Computed values

Ru3Ir2NiAl2 in P4/mmm, (110) surface, 3.9 Å film / optB88-vdW (remark: doubtful: it includes the strain energy of another functional's geometry) / surface energy 2.76 J/m^2
La6BiSb3Te2 in P-1, K substituting for La (next to 1 Bi, 3 Sb and 2 Te), 1 in 18 / HSE06 / D(E) averaged from about 0.4 eV below to about 0.4 eV above E_F 0.265 states/eV per atom